DFT results

Q: What does r2SCAN+rVV10 give for monoclinic SrRuH8 (P2_1/m)?
A: The magnetic moment is 0.0 μ_B/atom.

Q: What does DFT (r2SCAN) give for orthorhombic KAuSe (Cmcm)?
A: The magnetic moment is 0.0 μ_B/atom.

Q: What does r2SCAN+rVV10 give for In7N5 (P3m1)?
A: The magnetic moment is 0.0 μ_B/atom.

Task: estimate the r2SCAN+rVV10 result for rhombohedral K4ZnBi2 (R-3m).
Answer: magnetic moment 0.0 μ_B/atom

Task: estimate the r2SCAN+rVV10 result for YHSe (P-6m2).
Answer: magnetic moment 0.0 μ_B/atom

Task: estimate the DFT (r2SCAN) result for orthorhombic InZrTaN4 (Ima2).
Answer: magnetic moment 0.0 μ_B/atom

Q: What does DFT (r2SCAN) give for monoclinic Y5Os4Si14 (P2_1/c)?
A: The magnetic moment is 0.0 μ_B/atom.

Q: What does DFT (r2SCAN) give for tetragonal LaTcSi3 (I4mm)?
A: The magnetic moment is 0.0 μ_B/atom.

Task: estimate the hybrid DFT (HSE06) result for orthorhombic Ag3PS4 (Pmn2_1).
Answer: magnetic moment 0.0 μ_B/atom

Q: What does hybrid DFT (HSE06) give for trigonal KAu3S2 (P-3m1)?
A: The magnetic moment is 0.0 μ_B/atom.

Q: What does DFT (r2SCAN) give for tetragonal K2Be(CN2)2 (I-4)?
A: The magnetic moment is 0.0 μ_B/atom.

Task: estimate the r2SCAN+U result for trigonal CoSb2O6 (P-31m).
Answer: magnetic moment 0.0 μ_B/atom